First-principles data

When an isolated system of one neutral beryllium atom and one neutral tungsten atom (lowest state found, E(AB) − E(A) − E(B)) is calculated with scalar-relativistic r²SCAN (remark: not checked against measurements; lacks spin-orbit coupling, which matters here), the V(r = 2.2 Å) is -1.442 eV.